Simulation summary

Calculations on O on C's site next to interstitial H in 4H-SiC (P63mc) (4H polytype, charge -1, C1 symmetry, local vibrational mode: the 4th highest of 4, an asymmetric Si-O-Si stretch) with r²SCAN (remark: may lie within the host's longitudinal optical band) yield a proportion of the vibrational mode's kinetic energy localised on the oxygen of the defect of 0.58, a mode KE fraction on one Si (1.62 Å from defect O) of 0.12, a mode KE fraction on one Si (1.64 Å from defect H) of 0.04, a proportion of the vibrational mode's kinetic energy localised on the hydrogen of the defect of 0.03 and a tilt of the defect O atom's oscillation direction away from the c-axis of 25 deg.
Calculations on a N_i center in wurtzite gallium mononitride (P63mc) (charge -1, Cs symmetry, local vibrational mode: the 4th highest of 5, in a phonon gap) with r²SCAN yield a proportion of the vibrational mode's kinetic energy localised on the nitrogen of the defect of 0.35, a mode kinetic energy fraction on N at 1.45 Å from the defect's N of 0.18, a fractional contribution to the mode kinetic energy from a N atom in the neighbourhood of the defect of 0.10, a higher of the kinetic energy distribution (KED) fractions for the 2 gallium atoms 1.84 Å from the defect's nitrogen of 0.06, a squared amplitude of the normalised mass-weighted eigenvector on a Ga atom 1.84 Å from the defect N, smaller of 2 such values of 0.06 and a fractional contribution to the mode kinetic energy from a Ga atom in the neighbourhood of the defect of 0.06.
With r²SCAN, we obtain for the C_Si–H_i pair in alpha-quartz silicon(IV) oxide (P3221) (charge +1, C1 symmetry, local vibrational mode: the 5th highest of 6, a bend or wag of H across its bond to O, in a phonon gap) a proportion of the vibrational mode's kinetic energy localised on the hydrogen of the defect of 0.80, a fractional contribution to the mode kinetic energy from a Si atom in the neighbourhood of the defect of 0.07, a mode kinetic energy fraction on O at 0.97 Å from the defect's H of 0.05 and a tilt of the defect H atom's oscillation direction away from the c-axis of 71 deg.
With r²SCAN, we obtain for C on O's site next to interstitial H in HfO2 (Pca21) (charge -3, at a 4-fold site of O, C1 symmetry, local vibrational mode: the highest of 4) a proportion of the vibrational mode's kinetic energy localised on the hydrogen of the defect of 0.98.
Calculations on the N_Si–O_i pair in diamond cubic elemental silicon (charge 0, C1 symmetry, local vibrational mode: the 2nd highest of 4) with r²SCAN yield a proportion of the vibrational mode's kinetic energy localised on the nitrogen of the defect of 0.77, a mode KE fraction on one Si (1.62 Å from defect O) of 0.12, a mode KE fraction on one Si (1.81 Å from defect N) of 0.08 and an angular deviation from ⟨110⟩ of the motion of the nitrogen atom in the defect of 3 deg.
Calculations on the C_Si–P_Si pair in β-trisilicon tetranitride (charge -1, C1 symmetry, local vibrational mode: the 2nd highest of 5, mainly a stretch of N-C, in a phonon gap) with r²SCAN yield a mode kinetic energy fraction on N at 1.53 Å from the defect's C of 0.28, a proportion of the vibrational mode's kinetic energy localised on the carbon of the defect of 0.11, a fractional contribution to the mode kinetic energy from a N atom in the neighbourhood of the defect of 0.07, a mode kinetic energy fraction on N at 1.70 Å from the defect's P of 0.05, a mode kinetic energy fraction on N at 1.52 Å from the defect's C of 0.03 and a mode kinetic energy fraction on N at 1.51 Å from the defect's C of 0.03.
Calculations on the C_Al–O_i pair in α-aluminum(III) oxide (charge +1, C1 symmetry, local vibrational mode: the 3rd highest of 4) with r²SCAN yield a proportion of the vibrational mode's kinetic energy localised on the carbon of the defect of 0.70, a mode kinetic energy fraction on O at 1.38 Å from the defect's C of 0.11, a mode kinetic energy fraction on O at 1.41 Å from the defect's C of 0.05, a proportion of the vibrational mode's kinetic energy localised on the oxygen of the defect of 0.04 and a tilt of the defect C atom's oscillation direction away from the c-axis of 51 deg.